gaseous CoH(CO)4, name: tetracarbonylhydridocobalt by binary-encounter-Bethe (BEB) theory on G0W0 levels//ωB97X-D3(BJ) (remark: not checked against measurements) -> total cross section for ionization by electron impact at 10 eV 0.167 Å², total cross section for ionization by electron impact at 12 eV 0.590 Å², total cross section for ionization by electron impact at 15 eV 1.32 Å², total cross section for ionization by electron impact at 20 eV 3.73 Å², total cross section for ionization by electron impact at 30 eV 8.55 Å², total cross section for ionization by electron impact at 50 eV 13.3 Å²